Task: estimate the r2SCAN ΔSCF on r2SCAN+rVV10 geometries result for a surface Co atom (bonded to 7 Si, and to Al of the adsorbate; 0.5 Å below the adsorbate-free surface's top heavy atom) beside reacted AlH3(NMe3) (split into C3H11AlN (on Co and Si) and H (on Co)) on bare CoSi2(111), ending in a Si-Co-Si trilayer (coverage 0.91 per nm²) (remark: its lab check passed, but had no case like this; other products may be lower).
Answer: Co 2p3/2 chemical shift referenced to the substrate's own Co 2p3/2 line 0.11 eV, Co 2p3/2 initial-state shift vs. the substrate line 0.18 eV and screening component of the substrate-referenced cobalt 2p3/2 binding-energy shift -0.07 eV

Task: estimate the r2SCAN ΔSCF on r2SCAN+rVV10 geometries result for a surface Co atom (bonded to 9 Co, and to In of the adsorbate; level with the adsorbate-free surface's top heavy atom; one of 3 alike) beside reacted InMe3 (split into CH3In (on Co) and 2 × CH3 (on Co)) on pristine cobalt (0001) substrate (surface coverage 1.19 nm⁻²) (remark: its lab check passed, but had no case like this; other products may be lower; about the mean of a spin-split line).
Answer: Co 2p3/2 chemical shift referenced to the substrate's own Co 2p3/2 line -0.09 eV, Co 2p3/2 initial-state shift vs. the substrate line -0.12 eV and screening component of the substrate-referenced cobalt 2p3/2 binding-energy shift 0.03 eV

Task: estimate the PBEsol ΔSCF on r2SCAN+rVV10 geometries result for a Co atom (in C2CoNO3; bonded to 2 C and N, and to 2 Al of the surface) of reacted Co(CO)3(NO) (split into C2CoNO3 (on Al and Ru) and CO (on Ru)) on clean RuAl(110) slab (surface coverage 1.00 nm⁻²) (remark: not checked against measurements; other products may be lower; less sure for a transition metal in a compound).
Answer: vacuum-referenced Co 2p3/2 BE shift (WF of the adsorbate-free surface added) from Co coordinated to N and 3 C in Co(CO)3(NO) vapor -4.14 eV

Task: estimate the PBEsol ΔSCF on r2SCAN+rVV10 geometries result for a Co atom (bonded to 7 C) of intact adsorbed CoCp(CO)2 on Mo(110), with half a layer of O in threefold hollows (2×1) (coverage 0.89 per nm²) (remark: not checked against measurements; less sure for a transition metal in a compound).
Answer: core-level Co 2p3/2 binding-energy shift (relative to Co bonded to 7 C in gaseous CoCp(CO)2, after adding the adsorbate-free surface's work function) -2.03 eV

Task: estimate the PBEsol ΔSCF on r2SCAN+rVV10 geometries result for a Co atom (in a molecule with no bond to the surface; bonded to 5 C and Co; one of 2 alike) of intact adsorbed dicobalt hexacarbonyl tert-butylacetylene on amorphous SiO2 with 4.1 Si-CH3 per nm² (coverage 0.69 per nm²) (remark: not checked against measurements; one small patch, and a learned potential made the glass; less sure for a transition metal in a compound).
Answer: core-level Co 2p3/2 binding-energy shift (relative to Co bonded to 5 C and Co in gaseous CCTBA) -0.96 eV

Task: estimate the r2SCAN ΔSCF on r2SCAN+rVV10 geometries result for a Co atom (in C3CoNO4; bonded to 3 C and N) of reacted Co(CO)3(NO) (inserted into a surface Si-Si bond) on Si(100)-(2×1), with one H on each dimer atom (coverage 0.85 per nm²) (remark: not checked against measurements; other products may be lower; less sure, as electrons probably drifted into a level that the hole pulls down; less sure for a transition metal in a compound).
Answer: Co 2p3/2 BE relative to that of Co coordinated to N and 3 C in Co(CO)3(NO) vapor -2.46 eV and final-state (screening) part of the Co 2p3/2 shift (relative to Co bonded to N and 3 C in gaseous Co(CO)3(NO)) -1.96 eV